Sr2Pd3AgBi4 [#115], neutral interstitial O, 30-atom supercell | r2SCAN | density of states within about 0.4 eV of the Fermi level: 0.406 states/eV per atom
AuCuSn3 [P-1], neutral Cu-on-Au antisite, 30-atom cell | PBEsol | density of states within about 0.4 eV of the Fermi level: 0.430 states/eV per atom
CuGaAl [#129], neutral antisite Cu on the Al sublattice, 24-atom supercell | HSE03 | density of states within about 0.4 eV of the Fermi level: 0.268 states/eV per atom
NaBa2RuO6 [Fm-3m] | SevenNet-l3i5 (machine-learned potential) | volume: 15 Å³ per atom
Ni2CuIn [I4/mmm] | MS1 | theoretical band gap: 0.0 eV
Ta3Mo [#11], (010) face, 9.2 Å thick film | PBEsol | work function: 4.8 eV
In2GaTeSe2, neutral Ga monovacancy (next to 1 In and 3 Te) in a sheet, 36-atom supercell, elemental reference states | HSE06 (remark: doubtful: it includes the strain energy of another functional's geometry) | formation energy: 2.5 eV
alpha-PbO2 [#60], (010) face, 14.8 Å thick film | HSE12s | theoretical band gap: 1.2 eV [experiment: bulk PbO2 (β, P42/mnm): optical gap = 1.7 eV]
La3Rh2 [#148] | r2SCAN | density of states within about 0.4 eV of the Fermi level: 0.788 states/eV per atom
ZrTa3Ga2 [#42], (110) face, 8.9 Å thick film | r2SCAN | density of states within about 0.2 eV of the Fermi level: 0.745 states/eV per atom
YNb2B6, (10-10) surface slab, thickness ≈ 14 Å, indexed as {11-20} in the underlying hexagonal cell, Cr substituted for the outermost Nb | r2SCAN | net magnetic moment: 0.2 μB per atom
HfZr4C5 [C2/m], neutral C vacancy (site 3 of 3), 30-atom cell, from the pure elements | r2SCAN | formation energy: 1.2 eV